Task: estimate the PET-MAD-S 1.6 (machine-learned potential) result for monoclinic HfZrTiS₃Se₃ (No. 8) (remark: doubtful: it includes the strain energy of another functional's geometry).
Answer: mixing enthalpy with respect to Cm HfZr₂S₃Se₃ and Cm HfTi₂S₃Se₃ 9.507 meV/atom